How well do first-principles methods describe WC-type MoN?

Lattice constant a
- calculated, DFT-r2SCAN: 2.862 Å
- calculated, DFT-PBE: 2.873 Å
- calculated, DFT-PBEsol: 2.844 Å
- calculated, r2SCAN+D3(BJ): 2.855 Å
- calculated, PBE+D3(BJ): 2.845 Å
- experiment: 2.87 Å (Bh)

Lattice constant c
- calculated, DFT-PBE: 2.852 Å
- calculated, DFT-r2SCAN: 2.842 Å
- calculated, DFT-PBEsol: 2.825 Å
- calculated, r2SCAN+D3(BJ): 2.838 Å
- calculated, PBE+D3(BJ): 2.834 Å
- experiment: 2.81 Å (Bh)